Relaxed structures from a DFT study of interstitial Ti at the 90° Shockley partial in Si (Fd-3m)

They can include metastable forms and reference structures, such as a clean host or a free molecule. Learned potentials proposed many of the starting structures, and made any amorphous part.

The defect in the dipole's cell (Si576Ti, charge +2), relaxed in r2SCAN:
577
Lattice="18.8433 -18.9121 -0.0004 21.0148 18.9121 -0.0003 0 0 15.3992" pbc="T T T"
Si 16.458 -12.984 0.039
Si 23.086 -12.984 0.043
Si 18.674 -12.198 0.035
Si 25.26 -12.149 0.038
Si 11.93 -9.846 0.026
Si 7.476 -6.655 0.047
Si 9.706 -5.787 0.044
Si 31.95 -2.973 0.031
Si 30.723 3.382 0.035
Si 30.721 5.803 0.031
Si 32.952 6.666 0.038
Si 26.254 9.063 0
Si 28.494 9.858 0.027
Si 15.188 12.154 0.022
Si 21.761 12.211 0.033
Si 17.359 12.989 0.034
Si 23.974 13.001 0.044
Si 21.011 -16.146 0.094
Si 16.564 -15.342 0.077
Si 9.696 -3.371 0.065
Si 5.073 -2.746 0.103
Si 35.367 2.765 0.082
Si 8.644 2.899 0.128
Si 4.344 3.574 0.098
Si 17.273 15.337 0.078
Si 23.878 15.36 0.085
Si 19.442 16.164 0.086
Si 31.465 -0.526 0.162
Si 37.987 -0.389 0.159
Si 2.49 0.409 0.18
Si 35.744 0.416 0.198
Si 4.744 -0.391 0.253
Si 9.088 0.62 0.53
Si 11.356 0.629 1.424
Si 28.873 -0.475 1.716
Si 15.735 -0.396 1.693
Si 24.637 0.418 1.725
Si 26.321 -3.605 1.828
Si 13.146 -3.474 1.823
Si 19.892 -3.542 1.834
Si 28.517 -2.868 1.825
Si 15.445 -2.741 1.821
Si 22.127 -2.73 1.829
Si 22.383 -0.379 1.768
Si 17.995 0.395 1.759
Si 18.278 2.744 1.819
Si 24.952 2.761 1.834
Si 11.772 2.91 1.784
Si 27.248 3.501 1.841
Si 13.986 3.595 1.804
Si 20.512 3.552 1.833
Si 14.051 5.934 1.844
Si 15.288 -9.845 1.924
Si 21.942 -9.843 1.919
Si 28.517 -9.8 1.87
Si 17.521 -9.058 1.916
Si 24.14 -9.039 1.911
Si 30.736 -6.805 1.87
Si 17.553 -6.694 1.876
Si 24.145 -6.696 1.875
Si 13.083 -5.855 1.877
Si 19.787 -5.901 1.871
Si 26.36 -5.942 1.859
Si 20.627 5.91 1.869
Si 27.328 5.877 1.886
Si 29.591 6.626 1.947
Si 16.258 6.697 1.866
Si 22.859 6.704 1.88
Si 9.683 6.796 1.862
Si 16.287 9.04 1.904
Si 22.898 9.066 1.917
Si 11.903 9.791 1.87
Si 18.482 9.847 1.915
Si 25.129 9.851 1.929
Si 17.699 -16.139 2.01
Si 19.897 -15.345 2.011
Si 13.08 -13.03 1.968
Si 19.786 -12.991 1.966
Si 15.312 -12.218 1.958
Si 21.985 -12.197 1.962
Si 10.813 -9.026 1.952
Si 10.826 -6.621 1.956
Si 32.923 -6.041 1.964
Si 6.321 -5.885 1.978
Si 32.96 -3.722 2.022
Si 6.249 -3.513 2.016
Si 35.052 -2.756 2.023
Si 8.468 -2.648 2.026
Ti 30.854 -1.938 1.992
Si 31.931 2.635 1.986
Si 5.438 2.77 2.033
Si 34.17 3.502 1.996
Si 7.566 3.662 2.04
Si 7.505 5.993 1.969
Si 29.609 9.033 1.952
Si 18.455 12.199 1.955
Si 25.109 12.221 1.964
Si 20.65 13.002 1.964
Si 20.549 15.357 2.007
Si 22.743 16.155 2.016
Si 1.424 -0.397 2.099
Si 34.658 -0.42 2.12
Si 39.035 0.416 2.087
Si 32.37 0.286 2.234
Si 5.807 0.423 2.204
Si 8.086 -0.31 2.389
Si 12.37 -0.304 3.419
Si 14.662 0.405 3.594
Si 27.804 0.372 3.61
Si 12.024 -2.647 3.74
Si 19.064 -0.399 3.693
Si 25.588 -0.382 3.688
Si 21.314 0.413 3.704
Si 14.992 2.749 3.721
Si 17.214 3.537 3.747
Si 10.771 3.758 3.735
Si 18.632 -9.845 3.846
Si 25.221 -9.823 3.842
Si 14.164 -9.053 3.845
Si 20.847 -9.052 3.839
Si 27.42 -9.054 3.798
Si 14.194 -6.671 3.806
Si 20.871 -6.696 3.802
Si 27.413 -6.732 3.791
Si 29.638 -6.067 3.776
Si 16.448 -5.904 3.796
Si 23.085 -5.893 3.799
Si 29.614 -3.758 3.768
Si 16.545 -3.541 3.753
Si 23.17 -3.54 3.765
Si 18.806 -2.751 3.755
Si 25.385 -2.731 3.774
Si 28.332 2.688 3.78
Si 21.594 2.763 3.758
Si 23.852 3.557 3.765
Si 17.323 5.893 3.787
Si 23.963 5.918 3.802
Si 10.777 6.063 3.775
Si 12.997 6.735 3.775
Si 19.536 6.697 3.799
Si 26.216 6.686 3.816
Si 13.004 9.055 3.798
Si 19.575 9.055 3.836
Si 15.205 9.817 3.837
Si 21.788 9.851 3.847
Si 21.009 -16.149 3.944
Si 16.555 -15.349 3.925
Si 16.452 -12.991 3.888
Si 23.082 -12.99 3.893
Si 18.668 -12.204 3.884
Si 25.255 -12.158 3.888
Si 11.925 -9.856 3.875
Si 7.477 -6.656 3.897
Si 9.706 -5.788 3.893
Si 9.697 -3.371 3.915
Si 35.355 2.755 3.932
Si 30.692 3.352 3.893
Si 4.341 3.57 3.947
Si 30.707 5.782 3.879
Si 32.939 6.653 3.888
Si 26.253 9.064 3.851
Si 28.494 9.857 3.877
Si 15.188 12.148 3.887
Si 21.761 12.21 3.885
Si 17.357 12.991 3.884
Si 23.974 13 3.894
Si 17.28 15.342 3.943
Si 23.878 15.359 3.935
Si 19.447 16.164 3.942
Si 31.823 -2.953 4.031
Si 5.073 -2.747 3.953
Si 37.951 -0.393 4.006
Si 2.488 0.406 4.033
Si 35.688 0.401 4.047
Si 8.645 2.898 3.977
Si 4.744 -0.391 4.105
Si 31.172 -0.59 4.25
Si 9.091 0.621 4.379
Si 11.358 0.629 5.273
Si 28.967 -0.564 5.364
Si 15.735 -0.395 5.545
Si 22.344 -0.381 5.648
Si 17.995 0.395 5.614
Si 24.575 0.426 5.629
Si 11.773 2.911 5.634
Si 28.516 -9.8 5.721
Si 30.73 -6.788 5.721
Si 17.551 -6.695 5.727
Si 24.154 -6.696 5.727
Si 13.083 -5.855 5.727
Si 19.783 -5.904 5.724
Si 26.361 -5.926 5.712
Si 26.426 -3.59 5.68
Si 13.147 -3.474 5.673
Si 19.885 -3.545 5.688
Si 28.64 -2.864 5.674
Si 15.446 -2.741 5.672
Si 22.116 -2.734 5.69
Si 18.277 2.743 5.671
Si 24.939 2.765 5.694
Si 27.237 3.514 5.711
Si 13.987 3.595 5.655
Si 20.511 3.551 5.687
Si 14.051 5.933 5.696
Si 20.627 5.91 5.721
Si 27.322 5.885 5.745
Si 16.258 6.695 5.717
Si 22.858 6.704 5.732
Si 9.684 6.796 5.712
Si 11.9 9.805 5.716
Si 13.082 -13.026 5.817
Si 19.784 -12.993 5.815
Si 15.311 -12.216 5.807
Si 21.982 -12.198 5.811
Si 15.288 -9.844 5.774
Si 21.942 -9.845 5.769
Si 17.52 -9.059 5.765
Si 10.813 -9.028 5.801
Si 24.138 -9.039 5.762
Si 10.827 -6.622 5.805
Si 32.916 -6.006 5.805
Si 6.322 -5.886 5.827
Si 31.938 2.638 5.836
Si 34.167 3.51 5.843
Si 7.505 5.993 5.819
Si 29.59 6.623 5.798
Si 16.288 9.037 5.758
Si 29.609 9.031 5.8
Si 22.899 9.066 5.768
Si 18.481 9.849 5.765
Si 25.129 9.852 5.78
Si 18.452 12.202 5.806
Si 25.11 12.221 5.814
Si 20.647 13.002 5.814
Si 17.694 -16.141 5.858
Si 19.892 -15.348 5.859
Si 32.904 -3.674 5.946
Si 6.25 -3.514 5.865
Si 35.018 -2.751 5.86
Si 8.469 -2.648 5.875
Si 1.412 -0.399 5.945
Si 39.015 0.412 5.93
Si 5.439 2.769 5.883
Si 7.566 3.662 5.889
Si 20.551 15.358 5.86
Si 22.744 16.155 5.868
Si 34.61 -0.414 5.987
Si 32.309 0.275 6.103
Si 5.812 0.423 6.052
Si 8.089 -0.311 6.238
Si 12.37 -0.304 7.269
Si 27.979 0.337 7.35
Si 14.662 0.406 7.446
Si 25.702 -0.386 7.494
Si 27.417 -9.054 7.648
Si 27.416 -6.736 7.637
Si 29.633 -6.058 7.634
Si 16.449 -5.903 7.647
Si 23.091 -5.887 7.648
Si 29.64 -3.756 7.609
Si 16.546 -3.54 7.605
Si 23.194 -3.532 7.61
Si 18.806 -2.751 7.612
Si 25.414 -2.732 7.596
Si 12.024 -2.646 7.59
Si 19.055 -0.399 7.556
Si 21.298 0.415 7.578
Si 28.374 2.672 7.611
Si 14.991 2.75 7.573
Si 21.591 2.764 7.614
Si 17.214 3.536 7.599
Si 23.849 3.561 7.624
Si 10.77 3.758 7.585
Si 17.323 5.891 7.637
Si 10.776 6.063 7.625
Si 12.994 6.741 7.623
Si 19.536 6.697 7.65
Si 12.999 9.062 7.646
Si 16.454 -12.988 7.737
Si 23.081 -12.991 7.742
Si 18.67 -12.201 7.734
Si 25.253 -12.159 7.737
Si 11.928 -9.85 7.724
Si 18.635 -9.842 7.695
Si 25.22 -9.826 7.691
Si 14.167 -9.049 7.695
Si 20.85 -9.049 7.689
Si 7.478 -6.655 7.746
Si 14.195 -6.668 7.656
Si 20.878 -6.692 7.652
Si 9.707 -5.788 7.742
Si 30.716 3.371 7.739
Si 30.715 5.792 7.73
Si 23.962 5.921 7.657
Si 26.214 6.691 7.673
Si 32.945 6.662 7.737
Si 19.575 9.055 7.685
Si 26.252 9.068 7.704
Si 15.198 9.826 7.68
Si 21.788 9.851 7.697
Si 28.494 9.857 7.726
Si 15.177 12.16 7.73
Si 21.761 12.21 7.733
Si 17.348 12.998 7.732
Si 23.975 13 7.744
Si 21.009 -16.15 7.791
Si 16.554 -15.347 7.773
Si 9.697 -3.371 7.765
Si 31.759 -2.882 7.829
Si 5.075 -2.747 7.802
Si 35.355 2.76 7.779
Si 8.644 2.899 7.827
Si 4.341 3.569 7.796
Si 17.255 15.349 7.786
Si 23.881 15.359 7.784
Si 19.429 16.165 7.784
Si 4.745 -0.391 7.949
Si 37.941 -0.392 7.856
Si 2.491 0.406 7.872
Si 35.676 0.403 7.899
Si 31.303 -0.602 8.144
Si 9.089 0.621 8.229
Si 11.356 0.63 9.124
Si 29.06 -0.607 9.162
Si 15.731 -0.395 9.399
Si 24.658 0.414 9.446
Si 26.429 -3.582 9.523
Si 13.146 -3.474 9.524
Si 19.901 -3.541 9.538
Si 28.643 -2.889 9.509
Si 15.444 -2.741 9.523
Si 22.139 -2.732 9.536
Si 22.4 -0.382 9.485
Si 17.988 0.396 9.472
Si 18.276 2.744 9.523
Si 24.961 2.759 9.537
Si 11.771 2.912 9.484
Si 27.261 3.496 9.544
Si 13.984 3.6 9.505
Si 20.509 3.554 9.54
Si 14.048 5.94 9.546
Si 15.294 -9.835 9.624
Si 21.945 -9.842 9.618
Si 28.517 -9.798 9.57
Si 17.526 -9.052 9.615
Si 24.141 -9.036 9.611
Si 30.735 -6.787 9.568
Si 17.558 -6.69 9.577
Si 24.161 -6.692 9.575
Si 13.084 -5.854 9.577
Si 19.791 -5.899 9.573
Si 26.366 -5.92 9.555
Si 20.626 5.912 9.573
Si 27.333 5.873 9.588
Si 29.594 6.63 9.646
Si 16.256 6.699 9.564
Si 22.857 6.707 9.585
Si 9.683 6.798 9.562
Si 16.285 9.041 9.6
Si 22.898 9.068 9.619
Si 11.899 9.809 9.57
Si 18.48 9.849 9.612
Si 25.129 9.854 9.632
Si 18.451 12.202 9.649
Si 17.7 -16.137 9.704
Si 19.896 -15.344 9.707
Si 13.093 -13.01 9.666
Si 19.787 -12.99 9.664
Si 15.32 -12.205 9.657
Si 21.985 -12.196 9.66
Si 10.814 -9.024 9.651
Si 10.827 -6.62 9.656
Si 32.917 -5.992 9.653
Si 6.322 -5.886 9.677
Si 32.875 -3.662 9.71
Si 6.25 -3.513 9.715
Si 34.998 -2.756 9.713
Si 8.469 -2.648 9.726
Si 31.959 2.671 9.693
Si 5.437 2.77 9.732
Si 34.183 3.531 9.693
Si 7.565 3.662 9.739
Si 7.505 5.993 9.668
Si 29.61 9.035 9.65
Si 25.11 12.223 9.665
Si 20.646 13.002 9.661
Si 20.546 15.357 9.7
Si 22.741 16.155 9.713
Si 1.425 -0.397 9.786
Si 39.037 0.417 9.763
Si 34.628 -0.41 9.853
Si 5.808 0.423 9.9
Si 32.347 0.33 9.99
Si 8.087 -0.31 10.087
Si 12.366 -0.304 11.12
Si 28.071 0.322 11.188
Si 25.768 -0.388 11.333
Si 14.655 0.407 11.295
Si 25.439 -2.729 11.446
Si 12.023 -2.647 11.44
Si 19.075 -0.398 11.399
Si 21.33 0.412 11.412
Si 14.989 2.75 11.421
Si 17.211 3.54 11.448
Si 10.77 3.76 11.435
Si 18.64 -9.836 11.545
Si 25.223 -9.822 11.54
Si 14.17 -9.044 11.544
Si 20.855 -9.044 11.539
Si 27.42 -9.047 11.497
Si 14.197 -6.665 11.506
Si 20.885 -6.686 11.502
Si 27.423 -6.727 11.482
Si 29.64 -6.046 11.482
Si 16.451 -5.9 11.496
Si 23.101 -5.881 11.495
Si 29.649 -3.743 11.46
Si 16.549 -3.538 11.453
Si 23.212 -3.525 11.464
Si 18.81 -2.749 11.456
Si 28.398 2.669 11.455
Si 21.601 2.763 11.459
Si 23.861 3.554 11.466
Si 17.32 5.895 11.486
Si 23.967 5.916 11.503
Si 10.776 6.065 11.476
Si 12.992 6.746 11.477
Si 19.534 6.7 11.499
Si 26.22 6.684 11.516
Si 12.997 9.069 11.5
Si 19.573 9.057 11.534
Si 15.201 9.82 11.529
Si 21.786 9.854 11.546
Si 21.008 -16.148 11.641
Si 16.568 -15.338 11.623
Si 16.462 -12.98 11.586
Si 23.082 -12.989 11.592
Si 18.677 -12.195 11.583
Si 25.254 -12.156 11.587
Si 11.931 -9.843 11.575
Si 7.477 -6.655 11.596
Si 9.706 -5.787 11.593
Si 9.696 -3.371 11.615
Si 31.777 -2.878 11.622
Si 35.373 2.772 11.624
Si 30.728 3.396 11.583
Si 4.341 3.571 11.646
Si 30.721 5.809 11.581
Si 32.953 6.672 11.586
Si 26.255 9.063 11.551
Si 28.495 9.858 11.576
Si 15.186 12.15 11.559
Si 21.759 12.212 11.582
Si 17.355 12.993 11.58
Si 23.973 13.002 11.593
Si 17.27 15.343 11.615
Si 23.877 15.361 11.633
Si 19.442 16.164 11.631
Si 5.072 -2.746 11.651
Si 37.991 -0.389 11.694
Si 2.489 0.407 11.723
Si 35.753 0.422 11.715
Si 8.644 2.9 11.677
Si 4.744 -0.39 11.8
Si 31.354 -0.598 11.987
Si 9.087 0.622 12.08
Si 11.353 0.629 12.974
Si 29.13 -0.576 13.062
Si 15.733 -0.395 13.243
Si 22.419 -0.381 13.328
Si 17.993 0.397 13.31
Si 24.69 0.411 13.283
Si 11.771 2.91 13.334
Si 28.519 -9.792 13.419
Si 30.732 -6.765 13.424
Si 17.559 -6.688 13.426
Si 24.169 -6.685 13.424
Si 13.084 -5.854 13.427
Si 19.792 -5.897 13.42
Si 26.377 -5.909 13.404
Si 26.462 -3.57 13.379
Si 13.146 -3.473 13.373
Si 19.897 -3.539 13.384
Si 28.685 -2.853 13.374
Si 15.446 -2.741 13.371
Si 22.133 -2.728 13.376
Si 18.277 2.745 13.369
Si 24.968 2.758 13.384
Si 27.267 3.492 13.384
Si 13.984 3.596 13.354
Si 20.512 3.553 13.384
Si 14.05 5.935 13.393
Si 20.627 5.911 13.419
Si 27.336 5.871 13.434
Si 16.256 6.698 13.415
Si 22.858 6.705 13.43
Si 9.684 6.802 13.413
Si 11.898 9.823 13.427
Si 13.102 -12.999 13.516
Si 19.789 -12.988 13.515
Si 15.328 -12.199 13.507
Si 21.987 -12.193 13.511
Si 15.297 -9.83 13.473
Si 21.949 -9.838 13.469
Si 10.815 -9.024 13.502
Si 17.529 -9.05 13.465
Si 24.146 -9.029 13.461
Si 10.827 -6.619 13.506
Si 32.933 -6.021 13.496
Si 6.321 -5.886 13.527
Si 32.933 -3.695 13.461
Si 31.978 2.706 13.532
Si 34.204 3.545 13.542
Si 7.506 5.996 13.518
Si 29.595 6.633 13.497
Si 16.286 9.041 13.451
Si 29.61 9.037 13.502
Si 22.898 9.067 13.466
Si 18.481 9.849 13.463
Si 25.129 9.852 13.479
Si 18.453 12.201 13.5
Si 25.109 12.222 13.513
Si 20.648 13.003 13.512
Si 17.701 -16.136 13.557
Si 19.898 -15.343 13.559
Si 6.248 -3.513 13.564
Si 35.043 -2.759 13.555
Si 8.468 -2.648 13.575
Si 1.427 -0.396 13.643
Si 39.04 0.418 13.624
Si 5.438 2.771 13.582
Si 7.566 3.664 13.59
Si 20.548 15.358 13.552
Si 22.743 16.156 13.565
Si 34.752 -0.406 13.666
Si 32.525 0.382 13.705
Si 5.807 0.424 13.752
Si 8.085 -0.311 13.938
Si 12.368 -0.304 14.968
Si 28.086 0.339 15.083
Si 14.66 0.406 15.143
Si 19.069 -0.398 15.239
Si 25.767 -0.376 15.199
Si 21.321 0.413 15.245
Si 27.432 -9.034 15.349
Si 27.435 -6.706 15.332
Si 16.45 -5.901 15.345
Si 23.096 -5.883 15.341
Si 29.691 -3.684 15.343
Si 16.547 -3.539 15.302
Si 23.191 -3.527 15.306
Si 18.808 -2.749 15.303
Si 25.413 -2.715 15.27
Si 12.023 -2.647 15.289
Si 14.991 2.749 15.27
Si 28.387 2.688 15.313
Si 21.598 2.763 15.304
Si 17.213 3.538 15.296
Si 23.858 3.555 15.309
Si 10.77 3.758 15.284
Si 17.322 5.893 15.335
Si 23.965 5.917 15.35
Si 10.777 6.063 15.324
Si 12.995 6.737 15.323
Si 19.536 6.698 15.348
Si 13.002 9.058 15.343
Si 18.637 -9.839 15.395
Si 25.231 -9.812 15.39
Si 14.169 -9.047 15.395
Si 20.853 -9.046 15.388
Si 14.196 -6.667 15.356
Si 20.88 -6.689 15.35
Si 29.659 -6.011 15.358
Si 26.219 6.683 15.362
Si 19.575 9.056 15.384
Si 15.203 9.821 15.382
Si 21.788 9.852 15.395
